Relaxed structures from a DFT study of ZrF2 adsorbed on Al-terminated D023-ZrAl3(110)

They can include metastable forms and reference structures, such as a clean host or a free molecule. Learned potentials proposed many of the starting structures, and made any amorphous part.

A slab (Al66F2Zr19), relaxed in rev-vdW-DF2 with the first 48 atoms held:
87
Lattice="12.1265 0 0 -0.2084 12.1247 0 0 0 25" pbc="T T F"
Al 6.063 0 6
Al 0.993 1.01 6
Al 8.05 2.021 6
Al 2.979 3.031 6
Al 10.036 4.042 6
Al 4.966 5.052 6
Al -0.104 6.062 6
Al 6.952 7.073 6
Al 1.882 8.083 6
Al 8.938 9.094 6
Al 3.869 10.104 6
Al 10.925 11.114 6
Al 3.529 0.505 7.417
Zr 10.662 1.439 7.417
Zr 5.437 2.602 7.417
Al 0.444 3.537 7.417
Al 7.502 4.546 7.417
Zr 2.508 5.481 7.417
Zr 9.41 6.644 7.417
Al 4.416 7.579 7.417
Al 11.474 8.588 7.417
Zr 6.481 9.523 7.417
Zr 1.256 10.685 7.417
Al 8.389 11.62 7.417
Al 6.063 0 8.834
Al 0.993 1.01 8.834
Al 8.05 2.021 8.834
Al 2.979 3.031 8.834
Al 10.036 4.042 8.834
Al 4.966 5.052 8.834
Al -0.104 6.062 8.834
Al 6.952 7.073 8.834
Al 1.882 8.083 8.834
Al 8.938 9.094 8.834
Al 3.869 10.104 8.834
Al 10.925 11.114 8.834
Zr 3.451 0.581 10.25
Al 10.584 1.516 10.25
Al 5.515 2.525 10.25
Zr 0.522 3.46 10.25
Zr 7.423 4.623 10.25
Al 2.43 5.558 10.25
Al 9.488 6.567 10.25
Zr 4.495 7.502 10.25
Zr 11.396 8.665 10.25
Al 6.403 9.599 10.25
Al 1.334 10.608 10.25
Zr 8.467 11.543 10.25
Al 8.054 2.015 11.571
Al 10.04 4.044 11.604
Al -0.1 6.08 11.633
Al 1.884 8.088 11.578
Al 3.86 10.106 11.588
Al 5.848 12.121 11.584
Al 1.008 1.03 11.731
Al 2.969 3.026 11.704
Al 4.965 5.067 11.718
Al 6.937 7.054 11.724
Al 8.951 9.102 11.721
Al 10.913 11.111 11.717
Zr 5.426 2.596 13.046
Zr 6.463 9.529 13.048
Zr 10.654 1.448 13.065
Al 0.408 3.546 13.076
Zr 2.486 5.484 13.072
Zr 9.413 6.629 13.052
Zr 1.249 10.706 13.07
Al 3.445 0.576 13.394
Al 7.428 4.606 13.437
Al 4.47 7.513 13.425
Al 11.424 8.633 13.398
Al 8.458 11.541 13.427
Al 8.024 1.991 14.205
Al 1.886 8.109 14.227
Al 3.862 10.116 14.244
Al 5.847 12.119 14.232
Al -0.1 6.076 14.338
Al 9.959 4.033 14.363
Al 2.991 3.021 14.547
Al 6.938 7.069 14.539
Al 8.95 9.085 14.534
Al 10.926 11.083 14.547
Al 4.975 5.048 14.551
Al 0.966 1.08 14.679
Zr 0.449 3.683 15.924
F 10.49 3.682 16.163
F 1.426 4.107 17.524

A slab (Al66F2Zr19), relaxed in rev-vdW-DF2 with the first 48 atoms held:
87
Lattice="12.1265 0 0 -0.2084 12.1247 0 0 0 25" pbc="T T F"
Al 6.063 0 6
Al 0.993 1.01 6
Al 8.05 2.021 6
Al 2.979 3.031 6
Al 10.036 4.042 6
Al 4.966 5.052 6
Al -0.104 6.062 6
Al 6.952 7.073 6
Al 1.882 8.083 6
Al 8.938 9.094 6
Al 3.869 10.104 6
Al 10.925 11.114 6
Al 3.529 0.505 7.417
Zr 10.662 1.439 7.417
Zr 5.437 2.602 7.417
Al 0.444 3.537 7.417
Al 7.502 4.546 7.417
Zr 2.508 5.481 7.417
Zr 9.41 6.644 7.417
Al 4.416 7.579 7.417
Al 11.474 8.588 7.417
Zr 6.481 9.523 7.417
Zr 1.256 10.685 7.417
Al 8.389 11.62 7.417
Al 6.063 0 8.834
Al 0.993 1.01 8.834
Al 8.05 2.021 8.834
Al 2.979 3.031 8.834
Al 10.036 4.042 8.834
Al 4.966 5.052 8.834
Al -0.104 6.062 8.834
Al 6.952 7.073 8.834
Al 1.882 8.083 8.834
Al 8.938 9.094 8.834
Al 3.869 10.104 8.834
Al 10.925 11.114 8.834
Zr 3.451 0.581 10.25
Al 10.584 1.516 10.25
Al 5.515 2.525 10.25
Zr 0.522 3.46 10.25
Zr 7.423 4.623 10.25
Al 2.43 5.558 10.25
Al 9.488 6.567 10.25
Zr 4.495 7.502 10.25
Zr 11.396 8.665 10.25
Al 6.403 9.599 10.25
Al 1.334 10.608 10.25
Zr 8.467 11.543 10.25
Al 6.064 0.001 11.579
Al 10.039 4.041 11.591
Al 12.02 6.059 11.583
Al 1.883 8.079 11.589
Al 3.872 10.102 11.588
Al 1.008 1.02 11.721
Al 8.048 2.016 11.659
Al 2.969 3.017 11.714
Al 4.962 5.055 11.689
Al 6.947 7.069 11.721
Al 8.956 9.101 11.72
Al 10.91 11.101 11.721
Zr 10.661 1.44 13.042
Zr 5.446 2.593 13.05
Zr 1.266 10.666 13.046
Al 7.44 4.588 13.093
Zr 2.522 5.475 13.073
Zr 9.424 6.614 13.069
Zr 6.485 9.521 13.06
Al 3.472 0.551 13.405
Al 0.515 3.462 13.405
Al 11.406 8.644 13.43
Al 8.433 11.595 13.417
Al 4.514 7.49 13.452
Al 10.062 4.024 14.234
Al -0.082 6.058 14.233
Al 1.889 8.081 14.239
Al 3.869 10.086 14.24
Al 5.853 12.115 14.231
Al 8.048 2.091 14.398
Al 1.005 1.004 14.527
Al 2.95 2.987 14.522
Al 8.941 9.13 14.54
Al 10.908 11.107 14.533
Al 4.907 5.019 14.635
Al 6.999 7.099 14.625
Zr 7.57 4.637 15.92
F 5.528 4.563 16.388
F 8.756 4.908 17.41

A slab (Al66F2Zr19), relaxed in rev-vdW-DF2 with the first 48 atoms held:
87
Lattice="12.1265 0 0 -0.2084 12.1247 0 0 0 25" pbc="T T F"
Al 6.063 0 6
Al 0.993 1.01 6
Al 8.05 2.021 6
Al 2.979 3.031 6
Al 10.036 4.042 6
Al 4.966 5.052 6
Al -0.104 6.062 6
Al 6.952 7.073 6
Al 1.882 8.083 6
Al 8.938 9.094 6
Al 3.869 10.104 6
Al 10.925 11.114 6
Al 3.529 0.505 7.417
Zr 10.662 1.439 7.417
Zr 5.437 2.602 7.417
Al 0.444 3.537 7.417
Al 7.502 4.546 7.417
Zr 2.508 5.481 7.417
Zr 9.41 6.644 7.417
Al 4.416 7.579 7.417
Al 11.474 8.588 7.417
Zr 6.481 9.523 7.417
Zr 1.256 10.685 7.417
Al 8.389 11.62 7.417
Al 6.063 0 8.834
Al 0.993 1.01 8.834
Al 8.05 2.021 8.834
Al 2.979 3.031 8.834
Al 10.036 4.042 8.834
Al 4.966 5.052 8.834
Al -0.104 6.062 8.834
Al 6.952 7.073 8.834
Al 1.882 8.083 8.834
Al 8.938 9.094 8.834
Al 3.869 10.104 8.834
Al 10.925 11.114 8.834
Zr 3.451 0.581 10.25
Al 10.584 1.516 10.25
Al 5.515 2.525 10.25
Zr 0.522 3.46 10.25
Zr 7.423 4.623 10.25
Al 2.43 5.558 10.25
Al 9.488 6.567 10.25
Zr 4.495 7.502 10.25
Zr 11.396 8.665 10.25
Al 6.403 9.599 10.25
Al 1.334 10.608 10.25
Zr 8.467 11.543 10.25
Al 6.065 0.005 11.579
Al 8.041 2.023 11.589
Al 10.029 4.038 11.584
Al -0.1 6.057 11.571
Al 1.886 8.086 11.604
Al 3.873 10.121 11.633
Al 1.006 1.019 11.722
Al 2.968 3.028 11.717
Al 4.98 5.071 11.731
Al 6.942 7.067 11.705
Al 8.938 9.109 11.718
Al 10.91 11.095 11.725
Zr 10.644 1.446 13.048
Zr 9.399 6.638 13.046
Zr 5.43 2.623 13.07
Zr 2.5 5.49 13.065
Al 4.38 7.589 13.076
Zr 6.458 9.525 13.072
Zr 1.259 10.671 13.052
Al 3.479 0.55 13.398
Al 0.512 3.459 13.426
Al 7.418 4.619 13.393
Al 11.4 8.648 13.437
Al 8.442 11.556 13.425
Al 6.067 0.026 14.227
Al 8.043 2.033 14.244
Al 10.028 4.037 14.233
Al 11.997 6.033 14.206
Al 3.873 10.119 14.337
Al 1.805 8.075 14.364
Al 1.004 1.003 14.534
Al 2.981 3.001 14.548
Al 6.963 7.063 14.547
Al 10.91 11.111 14.539
Al 8.947 9.09 14.551
Al 4.939 5.121 14.681
Zr 4.421 7.725 15.924
F 2.336 7.729 16.163
F 5.398 8.142 17.526

A slab (Al66F2Zr19), relaxed in rev-vdW-DF2 with the first 48 atoms held:
87
Lattice="12.1265 0 0 -0.2084 12.1247 0 0 0 25" pbc="T T F"
Al 6.063 0 6
Al 0.993 1.01 6
Al 8.05 2.021 6
Al 2.979 3.031 6
Al 10.036 4.042 6
Al 4.966 5.052 6
Al -0.104 6.062 6
Al 6.952 7.073 6
Al 1.882 8.083 6
Al 8.938 9.094 6
Al 3.869 10.104 6
Al 10.925 11.114 6
Al 3.529 0.505 7.417
Zr 10.662 1.439 7.417
Zr 5.437 2.602 7.417
Al 0.444 3.537 7.417
Al 7.502 4.546 7.417
Zr 2.508 5.481 7.417
Zr 9.41 6.644 7.417
Al 4.416 7.579 7.417
Al 11.474 8.588 7.417
Zr 6.481 9.523 7.417
Zr 1.256 10.685 7.417
Al 8.389 11.62 7.417
Al 6.063 0 8.834
Al 0.993 1.01 8.834
Al 8.05 2.021 8.834
Al 2.979 3.031 8.834
Al 10.036 4.042 8.834
Al 4.966 5.052 8.834
Al -0.104 6.062 8.834
Al 6.952 7.073 8.834
Al 1.882 8.083 8.834
Al 8.938 9.094 8.834
Al 3.869 10.104 8.834
Al 10.925 11.114 8.834
Zr 3.451 0.581 10.25
Al 10.584 1.516 10.25
Al 5.515 2.525 10.25
Zr 0.522 3.46 10.25
Zr 7.423 4.623 10.25
Al 2.43 5.558 10.25
Al 9.488 6.567 10.25
Zr 4.495 7.502 10.25
Zr 11.396 8.665 10.25
Al 6.403 9.599 10.25
Al 1.334 10.608 10.25
Zr 8.467 11.543 10.25
Al 6.067 0.006 11.575
Al 8.045 2.022 11.584
Al 10.032 4.042 11.585
Al -0.105 6.056 11.572
Al 1.874 8.087 11.612
Al 3.872 10.123 11.631
Al 1.007 1.018 11.722
Al 2.961 3.023 11.716
Al 4.968 5.057 11.715
Al 6.953 7.067 11.693
Al 8.945 9.108 11.717
Al 10.912 11.098 11.725
Zr 10.647 1.452 13.044
Zr 5.431 2.616 13.061
Zr 2.481 5.497 13.055
Zr 9.385 6.647 13.073
Al 4.414 7.569 13.071
Zr 6.469 9.529 13.053
Zr 1.265 10.67 13.054
Al 3.479 0.549 13.4
Al 0.505 3.468 13.417
Al 11.4 8.656 13.432
Al 8.442 11.57 13.404
Al 7.402 4.637 13.456
Al 6.067 0.018 14.223
Al 8.046 2.038 14.238
Al 10.022 4.039 14.234
Al 11.989 6.043 14.212
Al 3.882 10.091 14.328
Al 1.813 8.083 14.377
Al 1.007 1.011 14.533
Al 2.966 3.001 14.538
Al 8.959 9.135 14.532
Al 10.909 11.118 14.534
Al 4.907 5.066 14.611
Al 7.009 7.103 14.661
Zr 4.397 7.594 15.777
F 2.355 7.73 16.224
F 6.379 7.545 16.462

A slab (Al66F2Zr19), relaxed in rev-vdW-DF2 with the first 48 atoms held:
87
Lattice="12.1265 0 0 -0.2084 12.1247 0 0 0 25" pbc="T T F"
Al 6.063 0 6
Al 0.993 1.01 6
Al 8.05 2.021 6
Al 2.979 3.031 6
Al 10.036 4.042 6
Al 4.966 5.052 6
Al -0.104 6.062 6
Al 6.952 7.073 6
Al 1.882 8.083 6
Al 8.938 9.094 6
Al 3.869 10.104 6
Al 10.925 11.114 6
Al 3.529 0.505 7.417
Zr 10.662 1.439 7.417
Zr 5.437 2.602 7.417
Al 0.444 3.537 7.417
Al 7.502 4.546 7.417
Zr 2.508 5.481 7.417
Zr 9.41 6.644 7.417
Al 4.416 7.579 7.417
Al 11.474 8.588 7.417
Zr 6.481 9.523 7.417
Zr 1.256 10.685 7.417
Al 8.389 11.62 7.417
Al 6.063 0 8.834
Al 0.993 1.01 8.834
Al 8.05 2.021 8.834
Al 2.979 3.031 8.834
Al 10.036 4.042 8.834
Al 4.966 5.052 8.834
Al -0.104 6.062 8.834
Al 6.952 7.073 8.834
Al 1.882 8.083 8.834
Al 8.938 9.094 8.834
Al 3.869 10.104 8.834
Al 10.925 11.114 8.834
Zr 3.451 0.581 10.25
Al 10.584 1.516 10.25
Al 5.515 2.525 10.25
Zr 0.522 3.46 10.25
Zr 7.423 4.623 10.25
Al 2.43 5.558 10.25
Al 9.488 6.567 10.25
Zr 4.495 7.502 10.25
Zr 11.396 8.665 10.25
Al 6.403 9.599 10.25
Al 1.334 10.608 10.25
Zr 8.467 11.543 10.25
Al 6.065 0.005 11.579
Al 8.041 2.023 11.589
Al 10.029 4.038 11.584
Al -0.1 6.057 11.57
Al 1.887 8.086 11.603
Al 3.873 10.122 11.634
Al 1.006 1.019 11.721
Al 2.968 3.027 11.717
Al 4.98 5.071 11.731
Al 6.942 7.067 11.705
Al 8.938 9.109 11.718
Al 10.909 11.095 11.724
Zr 10.643 1.446 13.048
Zr 9.399 6.638 13.046
Zr 5.429 2.622 13.07
Zr 2.5 5.489 13.065
Al 4.38 7.587 13.077
Zr 6.458 9.525 13.071
Zr 1.259 10.67 13.052
Al 3.479 0.549 13.398
Al 0.512 3.458 13.426
Al 7.418 4.618 13.393
Al 11.399 8.648 13.437
Al 8.442 11.555 13.424
Al 6.066 0.025 14.227
Al 8.043 2.032 14.244
Al 10.028 4.036 14.233
Al 11.996 6.032 14.205
Al 3.872 10.117 14.338
Al 1.804 8.074 14.363
Al 1.004 1.002 14.533
Al 2.98 2.999 14.548
Al 6.963 7.062 14.548
Al 10.91 11.111 14.538
Al 8.947 9.09 14.552
Al 4.938 5.12 14.678
Zr 4.418 7.72 15.925
F 2.332 7.727 16.162
F 5.399 8.131 17.526
